Pb₂OsO₅(OH) in Cm by r²SCAN → largest sphere-integrated spin magnetic moment 0.28 Bohr magnetons
Mg₂TiO₂(BO₃) in Pbam by r²SCAN+U → largest sphere-integrated spin magnetic moment 0.69 Bohr magnetons, stabilization energy of the best altermagnetic state over the best competing magnetic state -22 meV per magnetic atom
Ti₃CoPt in P2₁/m by r²SCAN → largest sphere-integrated spin magnetic moment 0.95 Bohr magnetons
Fe₄PdPt₅ in P4/mmm by r²SCAN → largest sphere-integrated spin magnetic moment 3.32 Bohr magnetons
Sc₂CrVO₆ in R3 by r²SCAN+U → largest sphere-integrated spin magnetic moment 2.42 Bohr magnetons
CuMn(PO₄)₂ in P1 by r²SCAN+U → largest sphere-integrated spin magnetic moment 2.58 Bohr magnetons
Ba₂CuO₃ in Immm by r²SCAN → largest sphere-integrated spin magnetic moment 0.41 Bohr magnetons
YMg₂Co in Cmcm by r²SCAN → largest sphere-integrated spin magnetic moment 1.50 Bohr magnetons
W₂Co₅Rh in Amm2 by r²SCAN → largest sphere-integrated spin magnetic moment 1.24 Bohr magnetons
RaAmTa₂O₇ in Immm by r²SCAN → largest sphere-integrated spin magnetic moment 6.13 Bohr magnetons
SrLaCuSbO₆ in Pc by r²SCAN+U → largest sphere-integrated spin magnetic moment 0.72 Bohr magnetons, stabilization energy of the best altermagnetic state over the best competing magnetic state -9.4 meV per magnetic atom
VCrPd14 in P4/mmm by r²SCAN → largest sphere-integrated spin magnetic moment 3.23 Bohr magnetons
Ti₂Ni in I4/mcm by r²SCAN → largest sphere-integrated spin magnetic moment 0.62 Bohr magnetons, mean spin splitting ⟨ΔEs⟩ of the filled bands (topmost 1 eV) 0.066 eV, splitting between spin-up and spin-down bands averaged over the bottom 1 eV of empty states 0.078 eV, highest degree of spin polarisation of an electric current 20 %
TiCoPt₂ in P4/mmm by r²SCAN → largest sphere-integrated spin magnetic moment 1.75 Bohr magnetons
Sr2FeCrAsO3 in P4/nmm by r²SCAN → largest sphere-integrated spin magnetic moment 2.87 Bohr magnetons
Y₁₀FeAl₃ in P6₃/mmc by r²SCAN → largest sphere-integrated spin magnetic moment 1.98 Bohr magnetons